First-principles data

LDA predicts that SrSe2 [C2/c] has a volume of 27.1 Å³ per atom.